DFT results

HSE06 run on tetragonal TiNbMoAl (110) surface in P4mm, 6.9 Å film finished: computed band gap = 0.00 eV
PBEsol run on tetragonal BaPd2P4 in I4/mmm finished: computed band gap = 0.00 eV
HSE06 run on monoclinic La4Zr3ScBi2Sb2 in C2 finished: computed band gap = 0.00 eV
optPBE-vdW run on tetragonal Ba2Zn (101) surface in I4/mcm, 13.7 Å film finished: computed band gap = 0.00 eV
HSE06 run on triclinic Sr4Ca2Pt3Li3 in P1 finished: computed band gap = 0.00 eV
HSE06 run on rhombohedral LaIr2PdAl4 in R-3m finished: computed band gap = 0.00 eV
vdW-DF-cx run on triclinic Ag3Zn4Al4 (100) surface in P-1, 9.4 Å film finished: computed band gap = 0.00 eV
HSE06 run on monoclinic CdAl4Sb4Se in Cm finished: computed band gap = 1.49 eV
GW (G0W0@HSE06) run on orthorhombic ordered Sn0.5Si0.5N in Ima2 finished: computed band gap = 1.42 eV
rev-vdW-DF2 run on tetragonal Nb2RhCo2 (100) surface in P4/mbm, 13.5 Å film finished: computed band gap = 0.00 eV
HSE06 run on tetragonal Sr2Au2Bi in P4/mbm finished: computed band gap = 0.00 eV
HSE06 run on hexagonal MoCo2 (10-10) surface in P6_3/mmc, 12.0 Å film finished: computed band gap = 0.00 eV
rev-vdW-DF2 run on tetragonal ZrS in P4/nmm finished: computed band gap = 0.00 eV [lab value: ZrS (NaCl type, Fm-3m): band gap 0 eV (a metal, no gap)]
N12 run on orthorhombic ordered Cs0.5Rb0.5Au (110) surface in Amm2, 12.1 Å film finished: computed band gap = 0.60 eV
r2SCAN run on tetragonal ordered ZrCuSi0.5Ge0.5As in P-4m2 finished: computed band gap = 0.00 eV
HSE12 run on tetragonal Al8Si (101) surface in I4/mmm, 7.2 Å film finished: computed band gap = 0.00 eV
HSE06 run on monoclinic Co2Pt (100) surface in C2/m, 11.6 Å film finished: computed band gap = 0.00 eV
HSE06 run on tetragonal Sc2ZrAl5 (100) surface in I4/mmm, 6.1 Å film finished: computed band gap = 0.00 eV
HSE03 run on Sn4SSe7 in Cm, sheet, 2 layers finished: computed band gap = 1.26 eV
PBEsol run on RbCo3O6 in C2/m, (010) surface, 4.2 Å film finished: computed band gap = 0.00 eV
r2SCAN run on CoPt, (10-10) film, about 9 Å thick, with Ni for the outermost Pt finished: computed band gap = 0.00 eV
revM11 run on alpha-AgGaO2 finished: computed band gap = 7.83 eV [lab value: band gap 2.4 eV (α)]
HSE06 run on orthorhombic YPt2Si (100) surface in Pnma, 7.3 Å film finished: computed band gap = 0.00 eV
r2SCAN run on orthorhombic ordered Ta0.5Nb1.5C (010) surface in Pmn2_1, 10.9 Å film finished: computed band gap = 0.00 eV
r2SCAN run on tetragonal TaNb2Mo5 (100) surface in I4/mmm, 6.7 Å film finished: computed band gap = 0.00 eV
r2SCAN run on Y3ZnGa3Ge2 in P-62m finished: computed band gap = 0.00 eV
rVV10 run on monoclinic InClBr2 in C2, atomically thin sheet, 2 layers finished: computed band gap = 2.52 eV
r2SCAN run on TlCO2H, thin (001)-oriented layer, about 9 Å thick finished: computed band gap = 3.37 eV
HSE06 run on tetragonal Cs2PdI2Cl4 in I4/mmm finished: computed band gap = 2.06 eV
rev-vdW-DF2 run on orthorhombic ordered W3Se1.5S0.5 in Amm2 finished: computed band gap = 0.00 eV
r2SCAN run on orthorhombic SrIn2Bi (100) surface in Pmmn, 9.7 Å film finished: computed band gap = 0.00 eV
HSE12s run on Zr4AsS5 in C2/m finished: computed band gap = 0.00 eV